Simulation summary

We ran HISS on P on O's site in monoclinic HfO2 [P21/c] (on the O site with 3 Hf neighbours at a mean 2.08 Å, net spin 0 μB at charge +5 and 1 μB at charge +4, in a metastable form at charge +4) (remark: it has rearranged away from the named sites; one charge is never the lowest (negative U); an unsure charge correction; the host also self-traps holes; such values missed their lab check) and found that its photoluminescence linewidth at 0 K for recombination of a valence-band hole with the defect in charge state +4 is 0.57 eV.
When substitutional Al paired with substitutional Au in Si (net magnetization 1 μB (q = -1), 0 μB (q = -2)) is calculated with HISS (remark: such values missed their lab check), the photoluminescence linewidth at 0 K for recombination of a valence-band hole with the defect in charge state -2 is 0.12 eV.
When interstitial C in beta-Si3N4 [P6_3/m] (net magnetization 2 μB (q = 0), 1 μB (q = -1)) is calculated with r2SCAN meta-GGA (remark: such values missed their lab check), the 0 K emission peak width (FWHM) for capture of a CBM electron by the 0 charge state is 0.47 eV.
We ran HSE06 hybrid DFT on a Pd-for-Si substitution in 4H-SiC [P6_3mc] (at a hexagonal (h) Si lattice site, total spin moment 2 μB in the 0 charge state and 3 μB in the -1 charge state) (remark: such values missed their lab check) and found that its 0 K emission peak width (FWHM) for capture of a CBM electron by the 0 charge state is 0.36 eV and its photoluminescence linewidth at 0 K for recombination of a valence-band hole with the defect in charge state -1 is 0.34 eV.
We ran r2SCAN meta-GGA on a Na-for-Ga substitution in Ga1 N1 (net magnetization 1 μB (q = -1), 0 μB (q = -2)) (remark: such values missed their lab check) and found that its 0 K emission peak width (FWHM) for capture of a CBM electron by the -1 charge state is 0.38 eV and its photoluminescence linewidth at 0 K for recombination of a valence-band hole with the defect in charge state -2 is 0.28 eV.
We ran HSE06 hybrid DFT on a P-for-O substitution in alpha-Al2O3 [R-3c] (spin-polarized, total moment 0 μB at charge state +3 and 1 μB at charge state +2, not the lowest-energy structure but a metastable one at charge state +3) (remark: it has rearranged away from the named sites; one charge is never the lowest (negative U); such values missed their lab check) and found that its 0 K emission peak width (FWHM) for capture of a CBM electron by the +3 charge state is 0.76 eV.
We ran r2SCAN meta-GGA on Bi on Ge's site next to a vacancy of Ge in diamond-cubic Ge [Fd-3m] (net spin 1 μB at charge -2 and 0 μB at charge -3) (remark: depends on the cell's size; one charge would lose its carrier to a band; such values missed their lab check) and found that its photoluminescence linewidth at 0 K for recombination of a valence-band hole with the defect in charge state -3 is 0.04 eV.
When a Ru-for-Al substitution in Al1 N1 (net magnetization 0 μB (q = +1), 1 μB (q = 0)) is calculated with r2SCAN meta-GGA (remark: such values missed their lab check), the 0 K emission peak width (FWHM) for capture of a CBM electron by the +1 charge state is 0.53 eV and the photoluminescence linewidth at 0 K for recombination of a valence-band hole with the defect in charge state 0 is 0.52 eV.